DFT results

harmonic transition-state theory on RPBE//rev-vdW-DF2 run on the reaction MoO2Cl2* → MoOCl2* + O* on Mo(110) precovered with 10.7 Si per nm², 1.12 nm² cell (remark: the barrier may be too high, as the path starts above the reactants' lowest state; the saddle has no imaginary mode on a rigid slab; the surface itself rearranges; may be too fast, as any rise to the separated fragments isn't counted) finished: log10 γ at 300 °C, γ = reaction probability per gas-surface collision = -2.9
harmonic transition-state theory on optB88-vdW//rev-vdW-DF2 run on reaction Ru(PhEt)(chd)* → Ru(cyclo[CH2CHCHCHCHCH])(PhEt)* + H* on Ru(0001) precovered with 3.8 NH per nm², 1.59 nm² cell, PhEt: ethylbenzene, chd: 1,3-cyclohexadiene (remark: the same calculation in rev-vdW-DF2 missed its lab check on clean surfaces' barriers; any barrier to entering the layer is left out; may be too fast, as any rise to the separated fragments isn't counted) finished: log10(reaction probability per collision from the gas) at 300 °C, site blocking by the layer ignored = -1.2
harmonic transition-state theory on r2SCAN+rVV10//rev-vdW-DF2 run on the reaction RhCl(CO)2* → RhCl(CO)* + CO* on Rh(111) precovered with 23.8 B per nm², 1.01 nm² cell (remark: the same calculation in rev-vdW-DF2 missed its lab check on clean surfaces' barriers; the layer has a lower arrangement that the search missed; the barrier may be too high, as the path starts above the reactants' lowest state; the surface itself rearranges; the layer rearranges into a lower form than its reference; the slab's lower magnetic state isn't used; may be too fast, as any rise to the separated fragments isn't counted) finished: log10 γ at 300 °C, γ = reaction probability per gas-surface collision = 0.0